Calculated properties

We ran HSE on a (010) slab of YHOSe (space group P2$_1$/m) (17.8 Å thin film) and found that its calculated smallest valence-to-conduction band gap at the same k-point is 3.356 eV.
We ran r²SCAN on the (10-10) surface of CsMgI3 (space group P63/mmc) (14.1 Å film) and found that its calculated smallest valence-to-conduction band gap at the same k-point is 4.031 eV. As measured, bulk CsMgI3 (CsNiCl3 type, P63/mmc) has a band gap of 4.8 eV (approximate value).